Calculated properties

Within transition-state theory on r²SCAN+rVV10 (no better than guessing on published processes), the initial uptake of tricarbonyl(2,3-dimethylbutadiene)ruthenium after the inhibitor acetic acid (100 Pa; a layer with a one-molecule gap in each cell wherever it stays, which leaves SiOCH with none) on clean Cu(111) vs. SiOCH modelled as methylated a-SiO2 with 2.8 Si-CH3/nm² and 1.4 OH/nm² (precursor at 10 Pa) (remark: this method missed its lab check on sticking probabilities; first steps on ideal surfaces, not a film's selectivity; one patch of a glass that a learned potential made; the slab may have a lower form; this approach missed its lab check on selectivity; uptake on Cu(111) is rough; uptake on SiOCH may be too low) is found to have a log10 of the uptake rate on Cu(111) over that on SiOCH (150 °C) of -13.1.